With ωB97X-D3(BJ), we obtain for gaseous MoCp(NH2) (name: amido(cyclopentadienyl)molybdenum) a distance from the Mo centre to the nearest ligand C atom of 2.136 angstrom, a center-to-ligand d_max(Mo–C) of 2.328 angstrom, a R_Mo–N of 1.972 angstrom and an angle at Mo between the Cp ring center and N of 166 °.